With r2SCAN, we obtain for ScMg3In (space group R3m) a Sc 3d projected DOS at the Fermi level (states/eV per Sc atom) of 1.69, an In 5s projected DOS at the Fermi level (states/eV per In atom) of 0.020 and an In 5p projected DOS at the Fermi level (states/eV per In atom) of 0.46.